| Formula | Symmetry | Functional | Remark | Energy of mixing from In2Sb and Ga2Sb in the P63/mmc structure [meV/atom] |
|---|---|---|---|---|
| hexagonal InGaSb | P6₃/mmc, no. 194 | r2SCAN meta-GGA | doubtful: the cell and its end members may not have kept one structure | 8.144 |